First-principles data

[r2SCAN meta-GGA] a-In-Zn-O (In:Zn = 1:1) containing an O_i defect, total charge -1, r(O–In) = 2.23 Å, 2.27 Å, 2.30 Å (remark: a learned potential made the glass; a lower form of another sort isn't counted): Bader charge of that O = -0.95 e
[transition-state theory on ωB97M-V//r2SCAN+rVV10] amorphous MoO3 slab with a surface OH density of 4.1 per nm², modeling the native oxide on molybdenum, MoO2Cl2 adsorbed on a full inhibitor layer of butylphosphonic acid (bound by BuPO3H2 + OH* → PC4H10O3* + H2O; 3.4 per nm²), surface cell area 1.46 nm², p = 10 Pa (remark: not checked against measurements; one patch of a glass that a learned potential made; with estimated vibrations): log10 of the equilibrium fractional coverage by the intact molecule, ignoring reactions (400 °C) = -8.7
[HSE06 ΔSCF on r2SCAN geometries] α-alumina (space group R-3c), Ge_Al–V_O pair, charge -1, atom: Al with 5 O at 1.86 to 2.01 Å, 1.8 Å from the defect (remark: such values missed their lab check, which had only other elements): core-level Al 2p binding-energy shift (relative to the perfect crystal) = -1.35 eV
[rev-vdW-DF2] the reaction SiClF3* → SiF3* + Cl* on Si-terminated hexagonal MoSi2(10-11) (remark: not checked against measurements): reaction energy (each species adsorbed separately) = -0.83 eV
[ωB97M-V//r2SCAN+rVV10] otherwise H-covered 4H-SiC(11-20), reaction SiF4(g) → SiF3* + F* (dissociative adsorption; SiF3 goes to the C atom and F to the Si atom) at two bonded surface atoms (bare Si and bare C), 1.07 nm² simulation cell (remark: not checked against measurements): adsorption energy before reaction (negative if bound) = -0.40 eV, reaction energy (from the separated reactants to the product) = -2.92 eV
[HSE06 on r2SCAN geometries] InGaZnO4 in a low-density amorphous state at 4.75 g/cm³, O atom (bonded to 1 In and 2 Ga at 1.83 to 2.22 Å), quenched structure 7, no defects (remark: such values missed their lab check; a learned potential made the glass): quadrupole coupling C_Q of ¹⁷O = 4.03 MHz
[ωB97X-D3(BJ)] gaseous Rh(O)H2⁺, triplet, rearranged, cation of: dihydridooxorhodium: Rh-O distance = 1.645 Å, shortest Rh-H distance = 1.850 Å
[r2SCAN on HSE06 geometries] beta-silicon nitride (space group P63/m), Si_N–H_i pair, charge +1, spin 1/2, on the N site with 3 Si at a mean 1.74 Å, about Cs symmetry, nucleus: H with 1 Si at 1.47 Å, part of the defect, 1.47 Å from the atom with the most spin (remark: this charge is never the stable one): isotropic ¹H hyperfine coupling a = -14.9 MHz, axial ¹H hyperfine coupling b (A∥ = a + 2b) = 3.76 MHz, net spin on the atom (in its Voronoi cell) = 0.001 electrons
[HSE06 hybrid DFT] wurtzite AlN (space group P63mc), vacancy of N next to interstitial H, in its lowest form at each charge (remark: not checked against measurements): lowest principal value of the elastic dipole (positive if it expands the crystal) (charge -1, Fermi level at the valence band top) = -0.8 eV, middle principal value of the elastic dipole (positive if it expands the crystal) (charge -1, Fermi level at the valence band top) = 3.8 eV, highest principal value of the elastic dipole (positive if it expands the crystal) (charge -1, Fermi level at the valence band top) = 8.1 eV
[DD-r2SCAN] monoclinic Ga2O3, Tc on Ga's site, on the Ga site with 6 O neighbours at a mean 2.00 Å, net spin 2 μB at charge +2 and 3 μB at charge +1 (remark: such values missed their lab check): relaxation energy (charge +2, from the geometry of charge +1) = 0.97 eV, Huang Rhys factor (charge +2, from the geometry of charge +1) = 20, effective phonon energy (charge +2, along the +2/+1 configuration coordinate) = 41 meV, relaxation energy (charge +1, from the geometry of charge +2) = 1.08 eV, Huang Rhys factor (charge +1, from the geometry of charge +2) = 22, effective phonon energy (charge +1, along the +2/+1 configuration coordinate) = 43 meV
[r2SCAN+rVV10//rev-vdW-DF2] reaction [IrCl3]2(g) → 2 Ir(s) + 3 Cl2(g) (remark: this method missed its lab check, putting depositions too far uphill): electronic reaction energy = 1.74 eV, reaction free energy with each gas at 1 bar (200 °C) = 0.49 eV, reaction free energy with each gas at 1 bar (300 °C) = 0.25 eV, reaction free energy with each gas at 1 bar (400 °C) = 0.02 eV
[r2SCAN+rVV10//rev-vdW-DF2] CHNH(ad) → HCN(ad) + H(ad) on β-Mo2N(001) (Mo/N-terminated) (remark: not checked against measurements): reaction energy (each species adsorbed separately) = 0.04 eV